First-principles data

[DFT (r2SCAN)] CrFe4 (Fmmm): slope of ln(magnetic moment) vs. ln(volume) = 0.98, bulk modulus (K) = 180 GPa
[DFT (r2SCAN)] SrAg2AsS4 (I222): slope of ln(magnetic moment) vs. ln(volume) = 1.01, bulk modulus (K) = 41.5 GPa
[DFT (r2SCAN)] Tb3NiSi2 (Pnma) (remark: 4f moments left out): slope of ln(magnetic moment) vs. ln(volume) = -0.08, bulk modulus (K) = 81.7 GPa
[DFT (r2SCAN)] Rh2MnIn (Fm-3m): slope of ln(magnetic moment) vs. ln(volume) = 0.36, bulk modulus (K) = 174 GPa
[DFT (r2SCAN)] Ti3Ga (Pmmn): slope of ln(magnetic moment) vs. ln(volume) = 11.7, bulk modulus (K) = 120 GPa
[DFT (r2SCAN)] V6FeNi (Pm-3): slope of ln(magnetic moment) vs. ln(volume) = 7.20, bulk modulus (K) = 198 GPa
[DFT (r2SCAN)] V6ZnGa2 (P-1): slope of ln(magnetic moment) vs. ln(volume) = 4.74, bulk modulus (K) = 117 GPa
[DFT (r2SCAN)] ordered BaMg1.5Zn0.5 (R-3m): slope of ln(magnetic moment) vs. ln(volume) = -3.88, bulk modulus (K) = 24.2 GPa
[DFT (r2SCAN)] Y3CrGa3Ge2 (P-62m): slope of ln(magnetic moment) vs. ln(volume) = 0.77, bulk modulus (K) = 82.1 GPa
[r2SCAN+rVV10] CoFeSe4 (P2/m): slope of ln(magnetic moment) vs. ln(volume) = 1.58, bulk modulus (K) = 44.0 GPa
[DFT (r2SCAN)] Mn2AlB2 (P4/mbm): slope of ln(magnetic moment) vs. ln(volume) = 3.34, bulk modulus (K) = 241 GPa
[DFT (r2SCAN)] CaLa3Sn2 (Ibam): slope of ln(magnetic moment) vs. ln(volume) = 0.22, bulk modulus (K) = 44.2 GPa
[DFT (r2SCAN)] La2MnPt4Ge3 (P-4m2): slope of ln(magnetic moment) vs. ln(volume) = 0.41, bulk modulus (K) = 130 GPa
[DFT (r2SCAN)] V6MoCr5 (Cmmm): slope of ln(magnetic moment) vs. ln(volume) = 5.42, bulk modulus (K) = 129 GPa
[DFT (r2SCAN)] V2Mn4GeSi (P4/mmm): slope of ln(magnetic moment) vs. ln(volume) = 1.08, bulk modulus (K) = 114 GPa
[DFT (r2SCAN)] Co2GaSe4 (Fd-3m): slope of ln(magnetic moment) vs. ln(volume) = 1.71, bulk modulus (K) = 90.1 GPa
[r2SCAN+rVV10] Ni5SiSe2 (I4/mmm): slope of ln(magnetic moment) vs. ln(volume) = 2.88, bulk modulus (K) = 55.3 GPa
[DFT (r2SCAN)] Sc3CoNi8 (R3m): slope of ln(magnetic moment) vs. ln(volume) = 1.46, bulk modulus (K) = 160 GPa
[r2SCAN+U] A-site-ordered perovskite CaCu3Fe4O12 (Im-3): slope of ln(magnetic moment) vs. ln(volume) = 0.19, bulk modulus (K) = 200 GPa
[DFT (r2SCAN)] lacunar spinel GaTi4S8: slope of ln(magnetic moment) vs. ln(volume) = 1.36, bulk modulus (K) = 69.7 GPa
[DFT (r2SCAN)] C36 TaCo2: slope of ln(magnetic moment) vs. ln(volume) = 3.20, bulk modulus (K) = 188 GPa
[DFT (r2SCAN)] La3Si (Pnma): slope of ln(magnetic moment) vs. ln(volume) = 3.32, bulk modulus (K) = 32.4 GPa
[DFT (r2SCAN)] Sc4CoNi2Pd (R-3m): slope of ln(magnetic moment) vs. ln(volume) = 2.11, bulk modulus (K) = 110 GPa
[r2SCAN+U] WO(PO4) (P212121): slope of ln(magnetic moment) vs. ln(volume) = 0.10, bulk modulus (K) = 64.0 GPa